| crystal | system | theory | remark | result |
|---|---|---|---|---|
| amorphous In-Zn-O with In:Zn = 5:1 | O atom (bonded to 3 In and 1 Zn; 3.01 Å from the defect) at an O vacancy holding one H (charge -1; as H on metal; the missing O was bonded to 4 In; nearest metals In at 1.7 Å, In at 2.4 Å, In at 2.4 Å, In at 2.8 Å and Zn at 3.4 Å) | HSE06 on r²SCAN geometries | such values missed their lab check; a learned potential made the glass; metals trap two of the electrons, and in HSE06 such forms are almost never as stable as charge +1 | ¹⁷O QCC (C_Q) 2.68 MHz |
| amorphous Ga-Zn-O with Ga:Zn = 1:1 | Ga atom (bonded to 4 O at 1.78 to 1.88 Å), pristine, quenched model 4 | r²SCAN with semicore states | such values missed their lab check; a learned potential made the glass | ⁷¹Ga C_Q -17.6 MHz |